Computed values

GaSrSbO (space group R3m) was studied in r²SCAN+rVV10, where its volume equals 23.4 Å³ per atom.
Ra3BaSrO9 (space group P4/nmm) was studied in HSE06 hybrid DFT, where its computed least direct gap equals 3.93 eV.
Ga3Ni5B2 (space group P4/mbm) was studied in r2SCAN meta-GGA, where its energy of formation equals -0.21 eV per atom.
Ti7NiO16 (space group P21/m) was studied in r2SCAN meta-GGA, where its density equals 4.02 g/cm³, its energy above competing phases equals 47 meV/atom and its cohesive energy equals 6.43 eV/atom.
Within r²SCAN+U, VP2O7 (space group I212121) is found to have an energy of formation of -2.43 eV per atom.
Within r2SCAN meta-GGA, Zn2Y (space group P6/mmm) is found to have a density of 6.09 g/cm³, an energy above competing phases of 10 meV/atom, a cohesive energy of 2.80 eV/atom and a states at Fermi level of 0.55 per eV per atom.
MgNi2O3 (space group R3m) was studied in r²SCAN+U, where its energy of formation equals -1.81 eV per atom.
N2OP7F35 (space group P3m1) was studied in r²SCAN+rVV10, where its energy of formation equals -2.63 eV per atom.